DFT results

formula  symmetry  case  theory  magnetic moment per atom [μB per atom]  experimental value
ramsdellite MnO2  Pnma  -  DFT (LDA)  0.00  -
tetragonal FeNiO₂  P4/mmm  -0.75% (001) biaxial strain  DFT-PBE  1.50  -
rhombohedral ScBiRu₂O₆  R3  -  DFT-HSE06  0.20  -
orthorhombic HfNb₂TiO₈  Cmm2  -  LAK  0.17  -
cubic Mn₃NiN  Pm-3m  -  DFT-r2SCAN  1.98  -
orthorhombic BaFeF₄  Cmc2₁  ferromagnetic  WC  0.67  -
monoclinic Mo₃Fe₃AlGe  Pm  +2.4% (010) biaxial strain  SCAN  0.88  -
hexagonal Cu₈VO₆  P6₃cm  -  PBE+U  0.07  -
MnAgAl2  P4/mmm  -  DFT (LDA)  0.48  -
Sr2YRuO6  R-3  -  HSE06@PBE  0.30  -
YMo2Co10  Immm  -  DFT-PBE  0.96  YMo2Co10 (ThMn12 type, I4/mmm): saturation moment per atom 1 μB (average per 3d transition metal atom)
rhombohedral IrCo  R-3m  -  DFT-PBE  0.00  -
cubic CaCo₃Ti₄O₁₂  Im-3  -  DFT-r2SCAN  0.45  -
Sr4RuCrO8  Cmmm  -  PBE+U  0.00  -
cubic antiperovskite Mn₃ZnC  -  ferromagnetic  DFT-PBEsol  1.39  Mn3ZnC (cubic perovskite, Pm-3m): saturation moment per atom 0.942 μB (ferromagnetic cubic phase, extrapolated from 231 K)
trigonal NaSrNiF₆  P-31c  -  DFT-r2SCAN  0.11  -